First-principles data

## cubic VCr3 (#225)
vdW-DF3-opt2 results
average volume per atom: 11.7 Å3/atom

## tetragonal TiAuIn2 (#123), ε_[001] = -3.6%, uniaxial
r2SCAN results
N(E) within ~0.2 eV of EF: 0.515 states/eV per atom
average Fermi velocity: 4.436 10⁵ m/s
strain energy per atom: 7.619 meV per atom
uniaxial tensile stress (negative in compression): -3.342 GPa

## V3Al (P4/mmm)
r2SCAN results
N(E) within ~0.2 eV of EF: 0.694 states/eV per atom
average Fermi velocity: 2.939 10⁵ m/s

## monoclinic YIn2ScN4 (#6), constrained to the YIn2GaN4 lattice
HSE06 results
remark: without LO-TO splitting
maximum zone-center phonon frequency (no LO-TO splitting): 674 cm^-1

## monoclinic Ag2AuTeSe3Br (#8)
PBEsol results
average volume per atom: 26.7 Å3/atom

## tetragonal sodium bismuth sulfide (#141)
PBEsol results
crystal density: 5.369 g/cm3
mean nearest-neighbour distance: 2.807 angstrom
unit cell dimension a: 5.611 angstrom
lattice parameter c: 11.64 angstrom
mean bond length between the Bi site and its 2 nearest neighbours: 2.807 angstrom

## tetragonal NbMnRu2 (#123)
r2SCAN-L results
remark: doubtful: it includes the strain energy of another functional's geometry
formation energy from the elements: -0.26 eV atom⁻¹

## trigonal Al3As2Bi (#156)
HSE06 results
theoretical smallest valence-to-conduction band gap at the same k-point: 0.609 eV

## GaAl4N2P3 (I-4m2), -1.2% biaxial strain in the (001) plane
r2SCAN results
remark: without LO-TO splitting
maximum zone-center phonon frequency (no LO-TO splitting): 628 cm^-1

## tetragonal LaSc2Ga2 (#139)
PBEsol results
N(E) within ~0.2 eV of EF: 0.862 states/eV per atom
VRH shear modulus G: 37.05 GPa
Hill-averaged Young's modulus: 94.06 GPa
elastic tensor component C11: 91.93 GPa
elastic tensor component C12: 57.61 GPa
elastic tensor component C13: 46.95 GPa

## tetragonal ZnLaSn (#129), constrained to the MgLaSn lattice
PBEsol results
phonon-limited in-plane resistivity ρab at 300 K: 87.83 μΩ·cm
ρph(300 K) along c: 214.1 μΩ·cm
electron-phonon coupling constant λ: 0.920
conduction-electron mean free path at 300 K: 2.001 nm

## Cs2PdSe2 (Immm), on the lattice of Cs2PdS2
HSE06 results
theoretical band gap: 1.89 eV

## cubic Ni2AgZn (#225), pressure: 16 GPa
PBEsol results
remark: without LO-TO splitting
maximum zone-center phonon frequency (no LO-TO splitting): 283 cm^-1

## SrCaSc2P2O2 (Pm)
HSE06 results
Γ-point frequency of the computational cell's topmost phonon branch: 600.0 cm^-1

## trigonal KCu3O2 (#164)
PBEsol results
me*: 1.03 m0

## AgHg2BSe4 (I-4)
optPBE-vdW results
average volume per atom: 25.4 Å3/atom